When Hf0.5Zr0.5O2 in the monoclinic P21/c phase with cation-site fractions of 6.25% Y and 3.12% Ge and a compensating O-site vacancy fraction of 1.56% (zero external stress, random alloy modelled by one Zr15Hf14Y2GeO63 SQS) is calculated with r2SCAN (remark: not checked against measurements), the shortest lattice parameter of the pseudocubic cell is 5.165 Å, the intermediate pseudo-cubic cell parameter is 5.209 Å and the pseudocubic long-axis length is 5.330 Å. We ran HSE06 on a vacancy of Y in cubic Y2O3 in Ia-3 (charge +1, spin 1, on the Y site with 6 O at a mean 2.28 Å, about C1 symmetry, nucleus: O with 3 Y at 2.15 to 2.26 Å, 3.29 Å from the atom with the most spin) (remark: the state is in doubt) and found that its ¹⁷O HFC principal value A_ii (lowest in magnitude) is 0.22 MHz, its intermediate-magnitude principal value of the ¹⁷O hyperfine tensor is 0.50 MHz, its principal component of A(¹⁷O) with the largest absolute value is -4.76 MHz and its core-polarization contribution to the ¹⁷O isotropic hyperfine coupling constant is 1.46 MHz. When one Rh atom on free-standing monolayer 1H-MoS2 with two S vacancies, one in each face and as close as they can be, at 4% biaxial tension is calculated with rev-vdW-DF2 on r²SCAN+rVV10 geometries (remark: the same calculation in r2SCAN+rVV10 missed its lab check), the depth of the deepest binding site below the free-atom energy (positive if bound) is 5.39 eV and the energy at the global minimum site vs. adatom on the pristine sheet is -1.83 eV. We ran HSE06-D3(BJ)//r²SCAN+rVV10 with a ωB97M-V cluster correction on the etch step (*O)Si(OH)3 + H2O(g) + H2O(g) → *OH + H2O(g) + Si(OH)4(g) (H2O breaking the last Si-O back bond, with a second H2O as the proton's relay; once the site has reacted with 2 H2O) on OH-terminated amorphous SiO2 (4.1 OH nm⁻²) (initial coordination shell of the reacting Si: 4 O at 1.61, 1.61, 1.63 and 1.65 Å, scissile bond 1.63 Å, supercell area 1.45 nm²) (remark: not checked against measurements; one patch of a glass that a learned potential made; one site of one small amorphous model; the surface is metastable, as it has a lower form) and found that its ΔE_ads of the co-adsorbed reactant pair (negative if favorable) is -1.33 eV, its ΣE(isolated products) − ΣE(isolated reactants) is 0.73 eV, its reaction energy from separated reactants to adsorbed products is -0.76 eV and its total desorption energy of the two gaseous products is 1.49 eV. When the Ti–H complex (Ti_Hf–H_i) in m-hafnium oxide (lowest-energy configuration for each charge state) is calculated with DD-r²SCAN (remark: not checked against measurements), the (+1/0) donor level above the valence band is 3.66 eV, the ∂(ε(+1/0) − E_VBM)/∂P is 10 meV/GPa and the rate of change with pressure of E_C − E_T for the (+1/0) level is -2 meV/GPa. We ran scalar-relativistic r²SCAN on a neutral He atom interacting with a neutral Lu atom in vacuum (lowest unrestricted SCF solution located) and found that its N_α − N_β at R = 2 Å is 1, its N_α − N_β at R = 2.2 Å is 1, its N_α − N_β at R = 2.4 Å is 1, its N_α − N_β at R = 2.6 Å is 1, its N_α − N_β at R = 2.8 Å is 1 and its N_α − N_β at R = 3 Å is 1. When the gas-phase reaction LaCl3(C2H4) → LaCl3 + C2H4 is calculated with a collision-limit estimate on CCSD(T)//PBE0-D3(BJ) (remark: not checked against measurements), the log10 k_∞ (s⁻¹), upper bound, 200 °C is 9.0, the log10 k_∞ (s⁻¹), upper bound, 300 °C is 10.2 and the log10 k_∞ (s⁻¹), upper bound, 400 °C is 11.1. We ran r2SCAN on diffusion of interstitial Si in anatase (titanium dioxide) (path: the lowest for long-range travel, charge +4) (remark: not checked against measurements) and found that its diffusion energy barrier is 1.72 eV, its migration volume (positive if pressure raises the barrier) is -2.8 Å^3, its rate of change of the diffusion barrier with equibiaxial tensile strain in the (001) plane is -17 meV/%, its min. dE_m/dε over orientations (uniaxial stress ∥ [100], tensile ε > 0) is -18 meV/% and its max. dE_m/dε over orientations (uniaxial stress ∥ [100], tensile ε > 0) is 4 meV/%. When MoOF4 adsorbed on Si(100)-(2×1), with one H on each dimer atom (1.18 nm² cell, gas at 10 Pa) is calculated with transition-state theory on optB88-vdW//r²SCAN+rVV10 (remark: not checked against measurements; an electron probably moves on adsorption), the base-10 logarithm of the equilibrium fractional coverage of the intact adsorbate at 250 °C, without reactions is -7.7. When a Ga atom (bonded to 5 O; 3.64 Å from the defect) at interstitial H (charge -1; as H on metal; nearest metals In at 1.7 Å, Ga at 2.4 Å, In at 2.6 Å, In at 3.1 Å and In at 3.2 Å) in amorphous InGaZnO4 is calculated with HSE06 on r²SCAN geometries (remark: such values missed their lab check; a learned potential made the glass; usually not the lowest form at this charge), the ⁷¹Ga quadrupole coupling C_Q (eQV_zz/h) is -22.5 MHz. When a Ga atom (bonded to 4 O; 2.49 Å from the defect) at interstitial H (charge -1; as a hydroxyl; nearest metals Ga at 2.5 Å, Ga at 2.5 Å, Zn at 2.5 Å, Zn at 2.6 Å and Zn at 2.8 Å) in amorphous gallium zinc oxide with an atomic Ga:Zn ratio of 1:1 is calculated with r2SCAN (remark: not checked against measurements; a learned potential made the glass; metals trap two of the electrons, and in HSE06 such forms are almost never as stable as charge +1; without the cell's charged background, about 0.2 eV higher per unit of positive charge; with the core hole its sign may differ), the initial-state Ga 1s core-level shift (CLS) from the mean Ga binding energy in the defect-free film is 0.27 eV and the initial-state ΔBE(Ga 1s) vs. the same atom without the defect is -0.31 eV. We ran scalar-relativistic Hartree-Fock on a neutral Ni atom interacting with a neutral Cs atom in vacuum (lowest state found, E(AB) − E(A) − E(B)) (remark: not checked against measurements) and found that its interaction potential at an internuclear distance of 1.3 Å is 43.32 eV, its interaction potential at an internuclear distance of 1.4 Å is 29.34 eV, its interaction potential at an internuclear distance of 1.5 Å is 20.41 eV, its interaction potential at an internuclear distance of 1.6 Å is 14.71 eV, its interaction potential at an internuclear distance of 1.8 Å is 8.877 eV and its interaction potential at an internuclear distance of 2 Å is 5.606 eV. We ran LDA on r²SCAN+rVV10 geometries on a freestanding GaN thin film with (11-20) orientation and 16 cation layers derived from the wurtzite structure (P63mc) (bare surfaces) (remark: not checked against measurements) and found that its surface energy γ (mean of both faces) is 2.04 J m⁻², its energy relative to bulk wurtzite (P63mc) is 227.4 meV per cation and its abs. face-to-face vacuum-level offset is 0.00 eV. When Ti on Ga's site in zinc-blende GaAs in F-43m (net spin 0 μB at charge +1 and 1 μB at charge 0) is calculated with HSE06 (remark: such barriers missed their lab check, and real ones can be far lower), the classical electron capture barrier at charge +1 from the configuration coordinate diagram is 1.81 eV, the Marcus electron-capture barrier, q = +1 is 1.62 eV, the classical barrier for hole capture at charge state 0 (configuration-coordinate diagram) is 0.05 eV and the hole capture barrier from Marcus theory (initial charge state 0) is 0.04 eV. We ran HSE06 on the vacancy–vacancy complex (Va_Al–Va_O) in theta-alumina in #12 (charge +1, spin 1, on the Al site with 4 O at a mean 1.77 Å and the O site with 3 Al at a mean 1.83 Å, about C1 symmetry, nucleus: O with 3 Al at 1.79 to 1.93 Å, 3.07 Å from the atom with the most spin) and found that its a_iso(¹⁷O) is -25.2 MHz, its anisotropic ¹⁷O hyperfine coupling constant b (A∥ = a + 2b) is -40.5 MHz, its ¹⁷O NQCC is -6.93 MHz, its η_Q is 0.40, its atomic spin population (Voronoi partitioning) is 0.494 electrons and its l = 0 projected spin population in the atom's PAW sphere is 0.010 electrons. When gaseous RuO2(OH)2⁺ (doublet, cation of: dihydroxodioxoruthenium) is calculated with ωB97X-D3(BJ), the E_ZPE is 0.927 eV, the harmonic wavenumber of the lowest-frequency vibration is 52 cm-1 and the maximum harmonic wavenumber ν̃_max is 3714 cm-1. We ran r2SCAN on F on S's site in 2H-MoS2 in P63/mmc (2H polytype, at the measured lattice, charge +1, atom: Mo with 1 F at 2.21 Å and 5 S at 2.38 to 2.39 Å, 2.2 Å from the defect) and found that its net Bader charge on Mo in the ground state is 1.31 e and its shift in the QTAIM atomic charge of Mo from its value in the defect-free crystal is 0.05 e. We ran HSE06+rVV10 on r²SCAN+rVV10 geometries on isolated Zn atom on a suspended pristine 1T-TiS2 monolayer (remark: the same calculation in r2SCAN+rVV10 missed its lab check) and found that its depth of the deepest binding site below the free-atom energy (positive if bound) is 0.70 eV and its transition-state energy for penetration relative to the free atom is 1.39 eV. We ran optB88-vdW on rev-vdW-DF2 geometries on an ordered monolayer of the thiol C6H5F9S (R-SH → RS* + H*, R = 1H,1H,2H,2H-perfluorohexyl, H* on a surface anion) on unmodified Cu2O (111) surface (remark: not checked against measurements; a non-stoichiometric surface may be more stable; a small difference, which magnifies errors; at one density or more, includes a rearrangement of the surface) and found that its reaction energy per additional molecule as coverage goes from 1.61 to 2.15 nm⁻² (negative if favourable) is -2.5 eV and its reaction energy per additional molecule as coverage goes from 2.15 to 3.23 nm⁻² (negative if favourable) is -2.0 eV. We ran rev-vdW-DF2 on H2O* + F* -> HF* + OH* on Ru (0001) (remark: not checked against measurements) and found that its reaction energy with each species adsorbed separately is 0.26 eV. We ran r2SCAN on bcc rubidium (after r2SCAN structural relaxation) and found that its mean Fermi velocity v_F is 7.89 ×10⁵ m/s. We ran ωB97X-D3(BJ) on the TS for the gas-phase reaction of C6H5NH2 with Si(OCH3)(OSiH3)3 to give Si(OH)(OSiH3)3 and C6H5NHCH3 (singlet path; second reactant: a molecular model of a methoxy group; surface modeled: silica) and found that its r_H–N (breaking bond) is 1.02 Å, its MBO(H–N) for the breaking bond is 0.91, its r_C–O (breaking bond) is 2.09 Å, its MBO(C–O) for the breaking bond is 0.33, its forming H–O bond length is 1.74 Å and its Mayer bond order between the bond-forming H and O atoms is 0.07. When the T2 (I3) stacking fault on (0001) in hexagonal cadmium sulfide (CdS) in #186 is calculated with HSE06 on r²SCAN geometries (remark: not checked against measurements), the planar fault energy is 11.8 mJ/m². When polar orthorhombic (Pca21) ZrO2 with Pr on 6.25% of the cation sites and compensating vacancies on 1.56% of the O sites (stress-free, one quasi-random Zr30Pr2O63 cell) is calculated with HSE06 (remark: not checked against measurements), the direction-averaged optical permittivity is 4.63. We ran r2SCAN on the vacancy–H complex (Va_Si–H_i) in β-silicon nitride (charge -3, atom: Si with 4 N at 1.62 to 1.79 Å, 2.9 Å from the defect) and found that its net Bader charge on Si in the ground state is 3.08 e and its shift in the QTAIM atomic charge of Si from its value in the defect-free crystal is 0.00 e. When bis(cyclopentadienyl)ruthenium adsorbed on a full inhibitor layer of acetic acid (bound by AcOH → C2H3O2* + ½ H2; 5.6 per nm²) on TiN (100), bare (surface cell area 1.78 nm², p = 10 Pa) is calculated with transition-state theory on optB88-vdW//r²SCAN+rVV10 (remark: not checked against measurements; with estimated vibrations), the base-10 logarithm of the equilibrium fractional coverage of the intact adsorbate at 250 °C, without reactions is -7.2. We ran PBEsol on HSE06 geometries on a Cr substitutional on Si (Cr_Si) in 4H-silicon carbide (4H polytype, charge 0, spin 1, on the quasi-cubic site of Si, about C3v symmetry, nucleus: Si with 4 C at 1.88 to 1.89 Å, 3.07 Å from the atom with the most spin, mean of 9 alike) and found that its atomic spin population (Voronoi partitioning) is 0.011 electrons. When an unsupported 8-cation-layer (101) slab cleaved from ferroelectric o-ZrO2 (Pca21) (polar axis [001], substitutions of 2 Cl for one O, 1 per side per 37 Å², surfaces named by the polarization before relaxation) is calculated with r²SCAN+rVV10 (remark: not checked against measurements), the E_rel of the parent crystal (reference: bulk monoclinic P21/c) is 34.8 meV per cation. We ran B3LYP-D4/C-PCM on TS2 for Si–N bond cleavage in Si(NH2)3-N(CH3)SiH3 (SiCN cluster model) by aqueous HF2⁻ (3 further explicit waters, etchant at 1 mol/L, associative path; at this point: H transfer) and found that its length of the Si–N bond to the leaving group is 1.955 Å and its modulus of the imaginary frequency ω_i is 800 cm-1. When the gas-phase dissociation PH2(NHtBu) → PH(NHtBu) + H is calculated with CCSD(T)//ωB97X-D3(BJ) (remark: not checked against measurements), the dissociation energy at 0 K is 3.18 eV. When an O atom (neighbours Ga at 1.86 Å (which has 5 O), Ga at 1.91 Å (5 O), In at 2.15 Å (5 O)) in amorphous oxide with a metal composition of In:Ga:Zn = 2:1:2 (quenched structure 1, no defects) is calculated with LAK ΔSCF on r²SCAN geometries (remark: not checked against measurements; a learned potential made the glass), the XPS chemical shift ΔE_b of the O 1s level relative to its mean in the defect-free film is -0.34 eV. We ran HSE06 on r²SCAN geometries on an O atom (bonded to 1 In and 3 Zn at 1.97 to 2.17 Å) in amorphous indium zinc oxide with an atomic In:Zn ratio of 1:5 (quenched structure 1, no defects) (remark: such values missed their lab check; a learned potential made the glass) and found that its ¹⁷O NMR quadrupolar coupling parameter C_Q is -1.89 MHz.